DFT results

gaseous GeCl3, name: trichlorogermyl radical by r2SCAN-D4//ωB97X-D3(BJ) (remark: not checked against measurements) → vertical ionization potential 9.63 eV, adiabatic ionisation energy 8.60 eV, vertical EA 2.77 eV, electron affinity E(optimized neutral) − E(optimized anion) 3.71 eV, vertical detachment energy (VDE) of the anion 4.29 eV
cubic TiN [Fm-3m], random substitution of nitrogen by oxygen, 5.8 per 100 lattice sites, or 12% of the N sites by DFT (PBEsol) → crystal density 5.50 g/cc, volumetric strain with respect to the ideal crystal with an equal number of sites (error bar of at least 0.5 percentage points) 0.5 %
Ta [Im-3m], H migration by the interstitial mechanism, no tunneling by PBEsol + harmonic transition-state theory on rescaled r2SCAN geometries and vibrations (remark: the same calculation in r2SCAN missed its lab check on activation energies) → common logarithm of the diffusion constant in m² s⁻¹ at 100 °C -9.0, common logarithm of the diffusion constant in m² s⁻¹ at 400 °C -8.0, common logarithm of the diffusion constant in m² s⁻¹ at 800 °C -7.5, activation energy for diffusion from the Arrhenius slope at 400 °C 0.18 eV, log10 of the diffusion pre-exponential factor D0 (m²/s) at 400 °C -6.7
gas-phase dissociative electron attachment e⁻ + Sb(vinyl)3 → Sb(vinyl)2 + C2H3⁻ by PBE0-D3(BJ)//ωB97X-D3(BJ) (remark: not checked against measurements) → thermochemical threshold at 0 K 2.08 eV